Computed values

SevenNet-0 (machine-learned potential) gives LiZn5O3F5 (R3m) an elastic tensor component C44 of 23.09 GPa.

SevenNet-l3i5 (machine-learned potential) gives Ga3PAs2 (I-4m2) an elastic tensor component C44 of 42.47 GPa, a VRH Poisson's ratio of 0.281, an empirically predicted hardness HV of 5.071 GPa, an aggregate compressional wave velocity VP of 4.810 km s⁻¹, a polycrystalline transverse sound velocity of 2.654 km s⁻¹ and an elastic Debye temperature θD of 311.3 K.

GFN1-xTB (tight binding) gives InGa3N3As (P3m1) an elastic tensor component C44 of 25.05 GPa, a VRH Poisson's ratio of 0.322, an empirically predicted hardness HV of 4.794 GPa, an aggregate compressional wave velocity VP of 4.646 km s⁻¹, a polycrystalline transverse sound velocity of 2.383 km s⁻¹ and an elastic Debye temperature θD of 313.0 K.

SevenNet-l3i5 (machine-learned potential) predicts that K3Ta2NbO9 (P-3m1) has an elastic tensor component C44 of 136.3 GPa.

PET-OMAD-S+D3(BJ) (machine-learned potential) predicts that Sc2GaAl3N6 (P3m1) has an elastic tensor component C44 of 142.2 GPa, a VRH Poisson's ratio of 0.211, an aggregate compressional wave velocity VP of 9.665 km s⁻¹, a polycrystalline transverse sound velocity of 5.848 km s⁻¹ and an elastic Debye temperature θD of 917.5 K.

r²SCAN predicts that fcc metallic silver has an elastic tensor component C44 of 45.66 GPa. Measurements on it find a C44 of 46 GPa (cubic, single crystal, 298 K).

SevenNet-l3i5 (machine-learned potential) predicts that HfZr (R-3m) has an elastic tensor component C44 of 23.10 GPa, a VRH Poisson's ratio of 0.394, an aggregate compressional wave velocity VP of 3.692 km s⁻¹, a polycrystalline transverse sound velocity of 1.546 km s⁻¹ and an elastic Debye temperature θD of 183.1 K.

PBE gives Be3ZnSe4 (P-43m) an elastic tensor component C44 of 54.95 GPa, a VRH Poisson's ratio of 0.242, an aggregate compressional wave velocity VP of 5.358 km s⁻¹, a polycrystalline transverse sound velocity of 3.126 km s⁻¹ and an elastic Debye temperature θD of 387.8 K.

SevenNet-l3i5 (machine-learned potential) predicts that InGaSe2 (P4/mmm) has an elastic tensor component C44 of 16.97 GPa, a VRH Poisson's ratio of 0.308, an aggregate compressional wave velocity VP of 3.548 km s⁻¹, a polycrystalline transverse sound velocity of 1.870 km s⁻¹ and an elastic Debye temperature θD of 215.7 K.

r²SCAN gives bcc elemental chromium an elastic tensor component C44 of 108.7 GPa, a VRH Poisson's ratio of 0.287, an aggregate compressional wave velocity VP of 7.865 km s⁻¹, a polycrystalline transverse sound velocity of 4.301 km s⁻¹ and an elastic Debye temperature θD of 638.3 K. In the lab, it shows a C44 of 99 GPa (bcc, 298 K), a Poisson's ratio of 0.21 (293 K), a longitudinal speed of sound of 6.65 km/s (polycrystal, 293 K), a transverse speed of sound of 4005 m/s (293 K) and a Debye temperature of 630 K (low-temperature value).

PET-OMat-S (machine-learned potential) gives Ga3NAs2 (I-4m2) (keeping the Al3NAs2 lattice) an elastic tensor component C44 of 60.60 GPa, a VRH Poisson's ratio of 0.280, an aggregate compressional wave velocity VP of 5.464 km s⁻¹, a polycrystalline transverse sound velocity of 3.019 km s⁻¹ and an elastic Debye temperature θD of 381.0 K.

MACE-MPA-0 (machine-learned potential) gives CuBiO2 (P4mm) an elastic tensor component C44 of 8.78 GPa.

PET-OMat-S (machine-learned potential) gives TiWCo3Al3 (P-4m2) an elastic tensor component C44 of 83.48 GPa and a VRH Poisson's ratio of 0.360.

SevenNet-l3i5 (machine-learned potential) predicts that ZrTiO2 (P-6) has an elastic tensor component C44 of 107.7 GPa, a VRH Poisson's ratio of 0.317, an aggregate compressional wave velocity VP of 7.115 km s⁻¹, a polycrystalline transverse sound velocity of 3.686 km s⁻¹ and an elastic Debye temperature θD of 543.5 K.

PET-MAD-S 1.6+D3(BJ) (machine-learned potential) gives Al2NP (P3m1) an elastic tensor component C44 of 57.57 GPa, a VRH Poisson's ratio of 0.287, an empirically predicted hardness HV of 9.541 GPa, an aggregate compressional wave velocity VP of 8.714 km s⁻¹, a polycrystalline transverse sound velocity of 4.759 km s⁻¹ and an elastic Debye temperature θD of 644.7 K.

MACE-MPA-0 (machine-learned potential) predicts that MgCo4O5 (I-4) has an elastic tensor component C44 of 82.48 GPa.